Computed values

At the MACE-MPA-0 (machine-learned potential) level, tetragonal Ga2InBAs4 (P-4m2) shows a lowest optical-branch frequency at the BZ center (negative for an imaginary mode) of 47.16 1/cm.
At the LDA level, hexagonal CaBaNH (P63mc) shows a directional harmonic mean hole mass ⟨1/m_h*⟩⁻¹ of 1.804 m_0.
At the r2SCAN+rVV10 level, hexagonal WHfSi (P-62m) shows a calculated electronic band gap of 0.0 eV.
According to LDA, rhombohedral Al2CuSe4 (R-3m) (remark: doubtful) has a N(E) within ~0.2 eV of E_F of 0.318 states/eV per atom.
According to r²SCAN, rhombohedral GaPd6Ba2As (R-3m) ([0001] axis strained uniaxially by -1%) has a cell volume per atom of 22 Å³/atom.
According to r2SCAN+rVV10, monoclinic RhRu5 (C2/m) (-1.2% biaxial strain parallel to (001)) has a N(E) within ~0.4 eV of E_F of 0.832 states/eV per atom.
According to PBEsol, Fe5CoPd3Pt (Pmm2) has a cell volume per atom of 13 Å³/atom.
According to HSE06, tetragonal In3AgSb2Se2 (P-4m2) (remark: doubtful: it includes the strain energy of another functional's geometry) has a heat of formation of -0.4 eV/atom.